First-principles data

r2SCAN+rVV10 predicts that the LaCoC(010) surface (P21/c, monoclinic) (6.2 Å thick) has an ionization potential of 2.52 eV.